{"compound": "gas-phase ion-pair formation e⁻ + SnCpCl3 → SnCpCl2⁺ + Cl⁻ + e⁻", "method": "B2GP-PLYP-D3(BJ)//ωB97X-D3(BJ)", "remark": "not checked against measurements", "thermodynamic energy threshold E_thr at 0 K [eV]": 7.40}
{"compound": "gas-phase reaction Ga(OEt) → GaH + MeCHO", "method": "CCSD(T)//PBE0-D3(BJ)", "remark": "not checked against measurements", "ΔH_rxn at 298 K [kJ mol⁻¹]": 193.0}
{"compound": "substitutional W at the Mo site 1.7 Å below the Si-terminated (101̄1) surface of hexagonal MoSi₂", "method": "RPBE on rescaled rev-vdW-DF2 geometries", "remark": "the same calculation in rev-vdW-DF2 missed its lab check on pure metals", "E_f(W_Mo) with respect to solid W and Mo [eV]": 0.49, "energy change on moving the impurity to this site from an equivalent site 4.6 Å below the surface [eV]": -0.01}
{"compound": "SiCl₃CH₃* → CH₃* + SiCl₃* on Si-terminated TaSi₂(101̄2)", "method": "r2SCAN+rVV10//rev-vdW-DF2", "remark": "the same calculation in rev-vdW-DF2 missed its lab check", "transition-state energy relative to the adsorbed reactant [eV]": 1.74, "TS energy vs. gas-phase reactant [eV]": 1.30}
{"compound": "amorphous In-Ga-Zn-O (In:Ga:Zn = 3:2:1)", "system": "O atom (bonded to 2 Ga and 2 Zn at 1.90 to 2.05 Å), non-defective cell, melt-quench realization 2", "method": "LAK on r2SCAN geometries", "remark": "such values missed their lab check; a learned potential made the glass", "¹⁷O quadrupole coupling C_Q (eQV_zz/h) [MHz]": 2.55}
{"compound": "splitting of chemisorbed Ru(CO) into a ruthenium adatom and adsorbed CO on Ru(101̄1)", "method": "harmonic transition-state theory on optB88-vdW//rev-vdW-DF2", "remark": "the same calculation in rev-vdW-DF2 missed its lab check on barriers", "log10(k_f/s⁻¹) at 200 °C": 11.8, "log10(k_f/s⁻¹) at 300 °C": 12.0, "log10(k_f/s⁻¹) at 400 °C": 12.1, "lg(k_rev/s⁻¹) at 300 °C, site-normalised, unit coverages": 11.0}
{"compound": "NiAl", "space_group": "Pm-3m", "system": "interstitial S, another low site, S next to 4 Ni and 2 Al, 1.51 Å from the nearest ideal Al site", "method": "DFT (r2SCAN)", "remark": "rough, from a coarse k-mesh", "trace of the relaxation volume tensor [Å3]": 23.3}
{"compound": "Pt lattice-matched in-plane to an W(110) substrate", "method": "rev-vdW-DF2", "remark": "the same calculation in r2SCAN+rVV10 missed its lab check on wetting; the program warned about an electronic state", "per-atom atomization energy of the first adsorbed monolayer, to free atoms and the bare substrate [eV]": 6.93}
{"compound": "bare W(110) slab", "system": "N atom (in C8H23HfN4; bonded to 2 C and Hf) of reacted Hf(NMe2)4 (split into C8H23HfN4 (on W) and H (on W)), surface coverage 0.88 nm⁻²", "method": "r2SCAN ΔSCF on r2SCAN+rVV10 geometries", "remark": "not checked against measurements; other products may be lower", "initial-state N 1s CLS (ref.: N bonded to 2 C and Hf in gas-phase TDMAHf, work function Φ of the adsorbate-free surface added) [eV]": 1.71}
{"compound": "the gas-phase dissociation ZrCp(NH2)3⁺ → ZrCp(NH2)2 + NH2⁺", "method": "ωB97M-V//ωB97X-D3(BJ)", "remark": "not checked against measurements", "E_diss at 0 K [eV]": 7.31}
{"compound": "iridium monosilicide (IrSi)", "space_group": "Pnma, No. 62", "system": "Nᵢ migration, direction of minimum diffusion coefficient: [100]", "method": "r2SCAN+rVV10 + harmonic transition-state theory on rescaled r2SCAN geometries and vibrations", "remark": "not checked against measurements; reaching this path from the most stable site may cost more", "base-10 logarithm of the diffusivity D (m²/s) at 100 °C": -27.2, "base-10 logarithm of the diffusivity D (m²/s) at 400 °C": -17.6, "base-10 logarithm of the diffusivity D (m²/s) at 800 °C": -13.3, "Arrhenius activation energy E_a of diffusion at 400 °C [eV]": 1.58, "log10 D_0 (D_0 in m²/s, T = 400 °C)": -5.8}
{"compound": "rock-salt magnesium monoxide", "system": "Niᵢ center, neutral charge state", "method": "DFT-PBEsol", "Ni-O bond length (2 nearest O atoms) [Å]": 1.79, "Ni-Mg bond length (2 nearest Mg atoms) [Å]": 2.05, "Ni–Mg distance (3rd nearest Mg atom) [Å]": 2.42}
{"compound": "O vacancy in the vicinity of the a-InGaZn₄O₇/a-HfO₂ interface", "system": "d = 1.8 Å from interface 2 into a-HfO₂, local coordination 3 × Hf, E_F = E_V (a-InGaZn₄O₇), μ ref. O₂ molecule", "method": "HISS", "remark": "one site in one model; the defect moves or rebonds away from this site; a lower structure may be missing; not checked against measurements", "defect formation energy E_f for q = +2 [eV]": -3.60}
{"compound": "gaseous SCl⁺", "system": "triplet, cation of: sulfur monochloride", "method": "r2SCAN-D4//ωB97X-D3(BJ)", "remark": "the singlet is spin-contaminated, so the true gap is probably about twice this", "electronic energy of the singlet state with respect to the triplet state [eV]": 0.32}
{"compound": "solution-phase reaction NH₃ + GeH₂(GeH₃)₂ → GeH₄ + GeH₂(NH₂)(GeH₃) (solvent: water)", "system": "1 M in pure H2O, no dissociation, no explicit solvent waters", "method": "ωB97M-V/SMD//B3LYP-D4", "remark": "checked against only a few measurements", "change in Gibbs energy on reaction at 25 °C [kJ mol⁻¹]": 37.1, "electronic reaction energy ΔE [kJ mol⁻¹]": 46.2}
{"compound": "HfF₄(100)", "system": "reaction Hf(hfac)4* → Hf vacancy + Hf(hfac)4(g) at a top Hf atom (originally bonded to 6 F), 1.52 nm² slab cell", "method": "RPBE//r2SCAN+rVV10", "remark": "not checked against measurements; a state may be metastable; crowded by its periodic images", "etch product desorption energy [eV]": -2.24}
{"compound": "AlBrI* → AlBr* + I* on the Al-terminated Al₃Ti(110) surface", "method": "RPBE//rev-vdW-DF2", "transition-state energy relative to the adsorbed reactant [eV]": 0.21}
{"compound": "gas-phase dissociative ionization e⁻ + In(OiPr)2 → In(OiPr) + OiPr⁺ (rearranged) + 2 e⁻", "method": "B2GP-PLYP-D3(BJ)//ωB97X-D3(BJ)", "remark": "not checked against measurements", "thermodynamic energy threshold E_thr at 0 K [eV]": 6.84}
{"compound": "SiO₂(101) surface in the α-cristobalite phase with a silanol number of 4.9 OH/nm² (single silanols)", "system": "etch step (*O)2(*S)SiF + HF(g) + HF(g) → (*O)2SiF2 + *SH + HF(g) (HF breaking the Si-S back bond, with a second HF as the proton's relay; S in place of one of the site's O neighbours), A_cell = 1.63 nm²", "method": "transition-state theory on HSE06-D3(BJ)//r2SCAN+rVV10 with a CCSD(T) cluster correction", "remark": "r2SCAN+rVV10 missed its lab check on barriers", "decadic logarithm of the barrier-crossing rate constant in s⁻¹ from the adsorbed state at 25 °C": -15.5, "decadic logarithm of the barrier-crossing rate constant in s⁻¹ from the adsorbed state at 250 °C": -4.0, "decadic logarithm of the barrier-crossing rate constant in s⁻¹ from the adsorbed state at 600 °C": 2.1}
{"compound": "CHOH surface species on a CoSi₂(111) slab with silicon termination", "method": "rev-vdW-DF2", "shortest C-Si distance (adsorbate C, surface Si) [Å]": 1.89, "shortest C-Co distance (adsorbate C, surface Co) [Å]": 2.13, "intra-adsorbate C–H bond length [Å]": 1.10, "intra-adsorbate C–O bond length [Å]": 1.37, "intra-adsorbate O–H bond length [Å]": 0.98}
{"compound": "Al adatom on freestanding monolayer 1T-SnSe₂", "method": "rev-vdW-DF2", "remark": "the same atoms are lower as another defect; such values missed their lab check", "(+/2+) defect level above the top of the valence band [eV]": -0.79, "(+/2+) defect level below the bottom of the conduction band [eV]": 1.50, "(+2/+1) charge transition level relative to the vacuum level [eV]": -6.96}
{"compound": "the reaction SiCl3F* → SiCl3* + F* on Si-terminated C54-TiSi2(111)", "method": "harmonic transition-state theory on RPBE//rev-vdW-DF2", "remark": "DFT didn't follow the whole path", "lg(k_rev/s⁻¹) at 300 °C, site-normalised, unit coverages": 2.5, "log10 of the reactive sticking coefficient at 300 °C": -14.9}
{"compound": "diamond cubic elemental silicon", "system": "Hᵢ–Ag_Si center, μ_tot(q = 0) = 2 μB, μ_tot(q = -1) = 1 μB", "method": "HISS", "remark": "the spin is unsure; this method missed its lab check", "(-/0) defect level above the top of the valence band [eV]": 0.96, "(-/0) defect level below the bottom of the conduction band [eV]": 0.46}
{"compound": "am-Al₂O₃ with 7.2 F per nm² of surface", "system": "reaction AlH2* + F* → Al vacancy + AlH2F(g) at a top Al atom (originally bonded to 2 O and 2 F), 1.11 nm² slab cell", "method": "RPBE//r2SCAN+rVV10", "remark": "not checked against measurements; a state may be metastable; one patch of a glass that a learned potential made; the surface is metastable, as it has a lower form", "etch product desorption energy [eV]": 1.48}